DFT results

Task: estimate the HSE result for Ag2 Hg1 S2 Sn1 Te2 [C2, monoclinic].
Answer: calculated energy band gap 0.65 eV

Task: estimate the r²SCAN result for a (110) slab of In1 Nb8 O48 Sb7 Ti8 [P1, triclinic].
Answer: surface energy 0.87 J/m²

Task: estimate the r²SCAN result for a (301) slab of ordered RbK0.125Na1.875SbSe4 [I-4, tetragonal] (remark: perhaps lowered by a distortion).
Answer: surface energy 0.27 J/m²

Q: What does r²SCAN give for a (130) slab of C1 Nb3 Si1 [Cmcm, orthorhombic]?
A: The surface energy is 1.95 J/m².

Task: estimate the r2SCAN+rVV10 result for Ac1 Mn1 O3 [Pm-3m, cubic].
Answer: formation energy -3.10 eV/atom

Q: What does the study of adsorption in HSE06 (starting from r2SCAN's structures) give for a (001) slab of Cu1 Nb1 Pt2 [Pmmn, orthorhombic]?
A: The CO adsorption energy (HSE06) is -1.399 eV.

Task: estimate the r²SCAN result for TcPd2 [Immm].
Answer: mass density 11.80 g/cm3, energy above the lowest-energy combination of other phases 149 meV per atom, E_coh 4.74 eV/atom and electronic density of states at the Fermi level N(E_F) 0.94 per eV per atom

Q: What does r²SCAN give for O5 Sn1 Ti2 [P21/m, monoclinic]?
A: The bulk elastic modulus is 44 GPa.

Q: What does r²SCAN give for a (105) slab of Al4 U1 [Imma, orthorhombic]?
A: The surface energy is 1.40 J/m².

Q: What does r2SCAN+rVV10 give for a neutral missing Ag atom (VAg) in chalcopyrite AgGaS2 [I-42d, tetragonal] (Ag-rich)?
A: The defect formation energy is 0.97 eV.

Q: What does r2SCAN+rVV10 give for Cr1 S3 Si1 [R-3, rhombohedral]?
A: The shear modulus is 26 GPa and the E-modulus is 65 GPa.

Q: What does r2SCAN+rVV10 give for Cd8 Hg3 Os1 Te12 [P1, triclinic]?
A: The formation energy is -0.25 eV/atom.

Task: estimate the r2SCAN+U result for a (02-3) slab of Cr7 Nd8 O24 Rh1 [P-1, triclinic] (remark: 4f levels left out).
Answer: VBM depth below vacuum 5.02 eV

Task: estimate the RPBE result for a (0001) slab of Ga1 La2 Rh3 [R-3m, rhombohedral].
Answer: *CO adsorption energy ΔE from RPBE -2.21 eV

Task: estimate the r²SCAN result for HfTa5C5 [Cm].
Answer: bulk elastic modulus 271 GPa

Q: What does r²SCAN give for a (110) slab of Sb2 Si1 Zn1 [I-42d, tetragonal] (remark: on (110), O next to Si, H to Sb)?
A: The r2SCAN final-state (FS) energy of H2O split into neighbouring adsorbates is -1.52 eV.

Q: What does HSE give for TiTaSbO6 [P-1]?
A: The magnetic moment per atom is 0.00 Bohr magnetons per atom.

Q: What does DD-r2SCANH with spin-orbit coupling give for ordered Mg0.5Cd0.5S [I-42d, tetragonal]?
A: The calculated energy band gap is 4.06 eV.

Q: What does r²SCAN give for a (001) slab of In2 O1 Ti6 [C2/m, monoclinic]?
A: The WF is 4.35 eV.

Task: estimate the r²SCAN result for Al2 Ga1 Ni5 [Cmmm, orthorhombic].
Answer: mass density 7.61 g/cm3, energy above the lowest-energy combination of other phases -5 meV per atom, E_coh 4.66 eV/atom and electronic density of states at the Fermi level N(E_F) 0.48 per eV per atom

Task: estimate the HSE06+D3 result for Nd2 S2 Te1 [P-3m1, trigonal] (remark: 4f levels left out).
Answer: calculated E_g (direct) 2.68 eV and calculated E_gap with SO coupling 2.24 eV

Task: estimate the DD-RSH-CAM result for Nd1 O4 Rb5 [Pmmn, orthorhombic] (remark: 4f levels left out).
Answer: calculated DD-RSH-CAM direct–fundamental gap difference E_g,dir − E_g 0.00 eV

Q: What does GGA-PBEsol give for Ge1 Ru1 Ti1 [Ima2, orthorhombic]?
A: The mass density is 8.41 g/cm3, the energy above the lowest-energy combination of other phases is 4 meV per atom and the electronic density of states at the Fermi level N(E_F) is 0.33 per eV per atom.

Q: What does r2SCAN+rVV10 give for Al4 Si2 Th1 [Cmmm, orthorhombic]?
A: The formation energy is -0.24 eV/atom.